Simulation summary

crystal  space group  system  method  remark  density of states N(E) averaged over approximately EF ± 0.2 eV [states/eV per atom]
CN₂Nb₂W₂  Imm2  on the lattice of Nb2Cr2CN2  DFT-HSE06  -  0.254
AuCaGa₆  P4/mmm  +3% biaxial strain in the (001) plane, other dimensions held  DFT-r2SCAN  doubtful: the k-mesh, or the interpolation on it, may be too coarse  0.299